Formula	Case	Method	Remark	Result
reaction Ru(cymene)(chd)* + O* → Ru(chd)* + cyclo[C(CH(CH3)2)CHCHC(CH3)(O)CHCH]* on Ru(10-15)	chd: 1,3-cyclohexadiene, cymene: p-cymene	r2SCAN+rVV10//rev-vdW-DF2	this method puts whole depositions too far uphill	reaction energy (each species adsorbed separately) 0.75 eV
amorphous InGaZnO4	Ga atom (bonded to 4 O; 2.49 Å from the defect) at interstitial H (charge -1; as a hydroxyl; nearest metals Zn at 2.3 Å, Ga at 2.3 Å, Ga at 2.5 Å, Ga at 2.6 Å and Zn at 2.9 Å)	HSE06 on r2SCAN geometries	such values missed their lab check; a learned potential made the glass; it may ionize in a larger cell; metals trap two of the electrons, and in HSE06 such forms are almost never as stable as charge +1; the sign means little, as η is near 1	quadrupole coupling C_Q of ⁷¹Ga 20.7 MHz
4H-SiC	C_Si-C_Si complex, 4H polytype, charge +2, C1 symmetry, atom: the defect's C with the longer distance to its nearest C, with 3 C as neighbours	DFT-r2SCAN	the structure may be metastable in r2SCAN; the structure changed as it relaxed; further local modes may be missing	on-site force constant (stiffest axis, with all other atoms held) 30.6 eV/Å²; on-site force constant (middle axis, with all other atoms held) 30.1 eV/Å²; on-site force constant (softest axis, with all other atoms held) 19.1 eV/Å²
RhO(CH2CHCHCH2) adsorbed on the Rh(211) surface	-	rev-vdW-DF2	-	shortest bond from adsorbate Rh to surface Rh 2.59 Å; shortest bond from adsorbate C to surface Rh 2.09 Å; shortest bond from adsorbate O to surface Rh 2.00 Å; Rh-C bond length within the adsorbate 2.39 Å; longest C-C bond length within the adsorbate 1.49 Å; Rh-O bond length within the adsorbate 1.99 Å
Si(100)-(2×1):H with one H on each dimer atom	etch step (*Si)2(*SiH)SiF + H2O2(g) → (*Si)2SiF(OH) + *SiH(OH) (H2O2 breaking the Si-Si dimer bond), 1.18 nm² surface cell	transition-state theory on RPBE//r2SCAN+rVV10	r2SCAN+rVV10 missed its lab check on barriers; a higher saddle may lie on the way; a lower path may exist; a structure isn't fully relaxed; other bonds change too	log10 of the rate of crossing the barrier in s⁻¹ (from the gas at 1 Torr, per free site, 25 °C) -20.3; log10 of the rate of crossing the barrier in s⁻¹ (from the gas at 1 Torr, per free site, 250 °C) -10.8; log10 of the rate of crossing the barrier in s⁻¹ (from the gas at 1 Torr, per free site, 600 °C) -5.5
β-phase Ga2O3 (C2/m) doped on Ga sites to Ta/(Ta + Ga) = 1.67 at.% (6.3×10²⁰ Ta atoms/cm³)	r2SCAN cell dimensions of the dopant-free crystal, periodic neutral dopants on 6-coordinate sites with O ligands, spin-orbit effects excluded	TASK on r2SCAN geometries	not checked against measurements	Fermi level above the conduction band edge (undoped host with as many electrons in rigid bands) 0.773 eV; density of states at the Fermi level (undoped host with as many electrons in rigid bands) 1.4e+21 per eV per cm³
interstitial H at the asymmetric 52.2° grain boundary (3 -4 0)/(2 -11 10) (Σ75) in fcc Cu	site ranked 137 of 151 from the most stable by a learned potential, 1.04 solute atoms per nm²	LAK + Landauer transport	the same calculation in r2SCAN missed its lab check on pure metals' clean boundaries	specific resistance added to the clean boundary's 0.030 fΩ m²; specific resistance 0.231 fΩ m²; mean electron reflection probability 21.3 %; Landauer conductance per area 0.9183 ×10¹⁵ S/m²
clean W(110) vs. amorphous SiO2 with 4.1 OH/nm²	initial uptake of HfCl4 after the inhibitor tris(dimethylamino)(methyl)silane (100 Pa; a layer with a one-molecule gap in each cell wherever it stays), precursor partial pressure 10 Pa	transition-state theory on optB88-vdW//r2SCAN+rVV10 (no better than guessing on published processes)	r2SCAN+rVV10 missed its lab check on sticking probabilities; first steps on ideal surfaces, not a film's selectivity; one patch of a glass that a learned potential made; the slab has a lower form; this approach missed its lab check on selectivity; uptake on SiO2 may be too high; uptake on W(110) may be too high	log10 of the uptake rate on W(110) over that on SiO2 (150 °C) 0.0; log10 of the uptake rate on W(110) over that on SiO2 (250 °C) 0.0; log10 of the uptake rate on W(110) over that on SiO2 (350 °C) 0.0
gas-phase reaction ZnCl2(OMe2) → ZnCl2 + Me2O	-	a collision-limit estimate on PBE0-D3(BJ)	not checked against measurements	log10 of an upper bound on the high-pressure rate constant in s⁻¹ (200 °C) 9.6; log10 of an upper bound on the high-pressure rate constant in s⁻¹ (300 °C) 10.9; log10 of an upper bound on the high-pressure rate constant in s⁻¹ (400 °C) 11.8
an O vacancy in amorphous Ga-Zn oxide (Ga:Zn = 2:1)	-	DFT-r2SCAN	a learned potential made the glass; not checked against measurements	standard deviation over sites of the lowest single-hop barrier (charge +2, the vacancy moves) 0.53 eV
amorphous Ga-Zn oxide (Ga:Zn = 1:5)	O atom (bonded to 1 Ga and 3 Zn at 1.81 to 2.06 Å), defect-free, quenched sample 1	LAK on r2SCAN geometries	such values missed their lab check; a learned potential made the glass	quadrupole coupling C_Q of ¹⁷O 3.71 MHz
Pca2_1 ZrO2:(Y,Ce) with 6.25% Y and 3.12% Ce on the cation sublattice and 1.56% charge-compensating V_O on the O sublattice	no applied stress, Zr29Y2CeO63 quasirandom supercell (one configuration), homogeneous reversal via polar-spacer layer interchange	HSE06 on r2SCAN+rVV10 geometries	-	computed band gap (at the transition state) 3.81 eV
adsorbed SiCl2 on Si-terminated Mo3Si(110)	-	RPBE//rev-vdW-DF2	the same calculation in rev-vdW-DF2 missed its lab check on binding energies	harmonic free energy of adsorption at 10 Pa (200 °C) -0.32 eV; harmonic free energy of adsorption at 10 Pa (300 °C) -0.06 eV; harmonic free energy of adsorption at 10 Pa (400 °C) 0.20 eV
free-standing pristine h-BN monolayer with one Mg adatom	-	r2SCAN+rVV10	this method missed its lab check	binding energy (at its deepest site, against the free atom, positive if bound) 0.14 eV; energy relative to the free atom (at the transition state for passing through) 6.44 eV; energy relative to bulk Mg (at its deepest site) 1.67 eV; energy relative to bulk Mg (at the transition state for passing through) 8.25 eV
gas-phase dissociation MoCl(OMe)⁺ → MoCl⁺ + OCH3	-	ωB97M-V//ωB97X-D3(BJ)	not checked against measurements	dissociation energy at 0 K 4.05 eV
amorphous In-Zn-O with In:Zn = 1:1	In atom (bonded to 6 O at 2.12 to 2.28 Å), defect-free quenched configuration #1	LAK on r2SCAN geometries	such values missed their lab check, which had only other elements; a learned potential made the glass	quadrupole coupling C_Q of ¹¹⁵In -91 MHz